Simulation summary

| Formula | Symmetry | Case | Method | Remark | Result |
|---|---|---|---|---|---|
| hexagonal Ca2RhAl3(10-11) surface | No. 194 | outermost layer a half layer of Al, subsurface Ca | r²SCAN | - | work function 2.68 eV |
| orthorhombic CsCoCl3·2H2O(100) surface | No. 54 | outermost layer a half layer of CsCl, subsurface H, from the bulk band edges | r²SCAN+U | - | electron affinity 2.84 eV |
| monoclinic Cu2TiSe3 | No. 12 | Fe_Cu, site 4i at 0.04 0 0.16 | r²SCAN with HSE06 band edges | - | emission width at 300 K (electron capture at charge +1) 0.22 eV |
| double perovskite Ba2MgWO6 | - | Co_Mg | HSE06 | - | transition level above valence band (0/-1) 4.06 eV; transition level below conduction band (0/-1) 0.25 eV |
| LuCo0.75V0.25O3 | No. 62 | random alloy | r²SCAN+U | - | mixing energy -7.3 meV/atom; interaction parameter -0.194 eV per shared site; net spin moment 0.10 μB/atom; density 9.05 g/cm³; volume above Vegard's law 0.7 % |
| monoclinic LaCuTeS | No. 14 | F_S, in the growth that favours it most | r²SCAN with HSE06 band edges | - | formation energy with Fermi level in mid gap 1.46 eV |
| monoclinic SrAlF5 | No. 14 | Y_Sr, site 4e at 0.26 0.72 0.54, in the growth that favours it most | r²SCAN with HSE06 band edges | - | formation energy with Fermi level in mid gap -1.14 eV |
| trigonal In2TeO6(11-20) surface | No. 150 | outermost layer 2 In, subsurface 2 O, from the bulk band edges | r²SCAN | - | electron affinity 5.36 eV |
| BaRh2(P2O7)2 | P-1 | (01-1) surface, ending in O (out of RhO) over Rh (out of RhO) and O, from the bulk band edges | r²SCAN | - | ionization potential 6.41 eV |
| orthorhombic HfO2 | No. 29 | Ni_i | HSE06 | - | transition level above valence band (+4/+3) 0.25 eV; transition level below conduction band (+4/+3) 5.83 eV; transition level above valence band (+3/+2) 0.69 eV; transition level below conduction band (+3/+2) 5.40 eV; transition level above valence band (+2/+1) 2.80 eV; transition level below conduction band (+2/+1) 3.28 eV |
| monoclinic Fe(SeO3)F(001) surface | No. 14 | outermost layer O, subsurface Se | r²SCAN+U | - | surface energy 0.44 J/m2 |
| Fe2GeO5 | P-1 | (001) surface, ending in 2 O over Fe and O, from the bulk band edges | HSE06 | - | ionization potential 7.90 eV |
| hexagonal La2O3 | No. 164 | Na_i diffusion, charge state +1 | HSE06 | - | migration barrier (within the (0 0 1) plane) 1.45 eV |
| orthorhombic ordered Ba0.5Ca0.5Ga2O4 | No. 44 | Ho_Ca, in the growth that favours it most | r²SCAN with HSE06 band edges | - | formation energy with Fermi level in mid gap -0.84 eV |
| monoclinic SrLaMgTaO6 | No. 7 | Li_Mg | r²SCAN with HSE06 band edges | further charges may be stable | unpaired electrons (charge +2) 1; unpaired electrons (charge 0) 1; unpaired electrons (charge -1) 0.00 |
| monoclinic Rb2NaAl6F21 | No. 5 | v_F, site 4c at 0.14 0.72 0.12 | r²SCAN with HSE06 band edges | By its imaginary polar vibration the perfect crystal would distort at 0 K, and these numbers are for the undistorted form | emission width at 300 K (hole capture at charge 0) 0.97 eV |